Simulation summary

We ran DFT (r2SCAN) on FeCoP2 (Pmn21) and found that its ρλ along the worst axis is 39.7 ×10⁻¹⁶ Ω m².
We ran DFT (r2SCAN) on MgCuAl (Amm2) and found that its ρλ along the worst axis is 20.1 ×10⁻¹⁶ Ω m².